Calculated properties

| Crystal | Case | Theory | Remark | log10 of the equilibrium fractional coverage by the intact molecule at 250 °C, ignoring reactions |
|---|---|---|---|---|
| amorphous SiO₂ with 4.1×10¹⁴ OH/cm² | bis(cyclopentadienyl)dimethylhafnium adsorbed on a full inhibitor layer of butylphosphonic acid (bound by BuPO3H2 + OH* → PC4H10O3* + H2O; 3.4 per nm²), surface cell area 1.45 nm², p = 10 Pa | transition-state theory on rev-vdW-DF2//r2SCAN+rVV10 | not checked against measurements; one patch of a glass that a learned potential made; the slab has a lower form; with estimated vibrations | -8.4 |
| amorphous Si3N4 with 4.3 NH2 and 4.3 NH per nm² | HfCl4 adsorbed on a full inhibitor layer of benzoic acid (bound by PhCOOH + NH2* → C7H5O2* + NH3; 4.3 per nm²), 1.16 nm² cell, gas at 10 Pa | transition-state theory on optB88-vdW//r2SCAN+rVV10 | not checked against measurements; one patch of a glass that a learned potential made; the slab has a lower form; with estimated vibrations | -8.3 |
| bare W(110) | trichloro(cyclopentadienyl)hafnium adsorbed on a full inhibitor layer of butanethiol (bound by BuSH → C4H9* + S* + ½ H2; 2.7 per nm²), less one molecule per cell,, 1.48 nm² cell, gas at 10 Pa | transition-state theory on optB88-vdW//r2SCAN+rVV10 | not checked against measurements; with estimated vibrations | -0.1 |
| amorphous Al₂O₃ with 7.2×10¹⁴ OH/cm² | H2 adsorbed on a full inhibitor layer of ethanol (bound by EtOH + OH* → C2H5O* + H2O; 5.4 per nm²), surface cell area 1.11 nm², p = 10 Pa | transition-state theory on HSE06-D3(BJ)//r2SCAN+rVV10 | r2SCAN+rVV10 missed its lab check on layers' densities and losses; one patch of a glass that a learned potential made; the reference surface relaxed to a lower form; the slab has a lower form | -8.9 |